DFT results

La4Mn3RuSi4 (space group P-4m2)
functional: r2SCAN+rVV10
K0: 65 GPa

stannite Cu2ZnSiTe4 (space group I-42m)
functional: Boltzmann equation in r2SCAN
off-diagonal fraction κOD/κL at 300 K (BTE, r2SCAN): 1.38 %
max-to-min anisotropy ratio of the phonon thermal conductivity at 300 K from r²SCAN BTE calculations: 1.26
worst-direction phonon thermal conductivity kph at 300 K (Boltzmann transport, r2SCAN): 7.30 W/(m·K)
mean phonon Γ/ω at 300 K (r2SCAN BTE): 1.02 %
κl,avg (300 K, phonon BTE, r2SCAN): 8.56 W/(m·K)